DFT results

dhcp Al (P63/mmc), started as P63/mmc
functional: DFT (PBEsol)
electronic density of states near the Fermi level (within about 0.2 eV): 0.404 states/eV per atom
average Fermi velocity: 13.04 10⁵ m/s
Hill-averaged shear modulus GH: 30.89 GPa
isotropic Young's modulus in the Voigt–Reuss–Hill (VRH) scheme: 82.31 GPa
energy relative to the face-centred cubic (fcc) structure: 14.36 meV per atom
lab value: Al (Fm-3m): shear modulus = 25 GPa, Young's modulus = 70 GPa (thin rod)

fcc Ca (Fm-3m)
functional: DFT-LDA
electronic density of states near the Fermi level (within about 0.2 eV): 1.160 states/eV per atom
directionally averaged bare plasma frequency: 4.063 eV
ρ × λ (directional average): 11.60 10⁻¹⁶ Ω m²

SnHfSe2Te2, sheet, keeping the HfTiSe2Te2 lattice
functional: DFT (r2SCAN)
electronic density of states near the Fermi level (within about 0.2 eV): 0.159 states/eV per atom

LaCu2In (Fm-3m), -4.5% uniaxial strain along [111]
functional: DFT (PBEsol)
electronic density of states near the Fermi level (within about 0.2 eV): 0.385 states/eV per atom
average Fermi velocity: 5.065 10⁵ m/s
elastic strain energy: 11.19 meV per atom
stress along the uniaxial loading direction (positive for tension): -4.685 GPa

Ru2Gd (Fd-3m, No. 227), (001)-plane biaxial strain: +2.4%, cell clamped out of plane
functional: DFT-LDA
electronic density of states near the Fermi level (within about 0.2 eV): 1.129 states/eV per atom
spin polarization around the Fermi energy: 17.48 %
largest atomic spin magnetic moment: 6.792 μ_B
elastic strain energy: 22.25 meV per atom
mean biaxial stress (tension positive): 8.445 GPa

NbHfN2 (P-6m2, No. 187)
functional: DFT (PBE)
electronic density of states near the Fermi level (within about 0.2 eV): 0.341 states/eV per atom
average Fermi velocity: 4.659 10⁵ m/s

MgCu2-type W2Zr
functional: DFT (r2SCAN)
electronic density of states near the Fermi level (within about 0.2 eV): 0.419 states/eV per atom

ordered AlP0.25Sb0.75 (Cmmm, No. 65)
functional: DFT (r2SCAN)
electronic density of states near the Fermi level (within about 0.2 eV): 0.458 states/eV per atom

HgIn (R-3m)
functional: DFT (PBEsol)
electronic density of states near the Fermi level (within about 0.2 eV): 0.404 states/eV per atom
average Fermi velocity: 13.24 10⁵ m/s

NbRuO4 (Cmmm, No. 65)
functional: DFT-LDA
electronic density of states near the Fermi level (within about 0.2 eV): 0.699 states/eV per atom
largest atomic spin magnetic moment: 0.003 μ_B

NbHfO4 (P-4m2, No. 115)
functional: PW91
electronic density of states near the Fermi level (within about 0.2 eV): 0.655 states/eV per atom

WTaSSe3 (P3m1, No. 156), (0001)-plane biaxial strain: +1.5%, cell clamped out of plane
functional: DFT (PBE)
electronic density of states near the Fermi level (within about 0.2 eV): 0.443 states/eV per atom

ordered Hf0.5Zr0.5N (P4/mmm, No. 123)
functional: DFT (PBEsol)
electronic density of states near the Fermi level (within about 0.2 eV): 0.318 states/eV per atom
average Fermi velocity: 9.868 10⁵ m/s

NiCoPtSi6 (I4mm, No. 107), pressurized to 6 GPa
functional: optB88-vdW
electronic density of states near the Fermi level (within about 0.2 eV): 0.135 states/eV per atom

Pd2Ca (Fd-3m, No. 227), keeping the CaNi2 lattice
functional: vdW-DF-cx
electronic density of states near the Fermi level (within about 0.2 eV): 0.517 states/eV per atom

D022 Al3V (I4/mmm, No. 139)
functional: DFT (PBE)
remark: doubtful
electronic density of states near the Fermi level (within about 0.2 eV): 0.206 states/eV per atom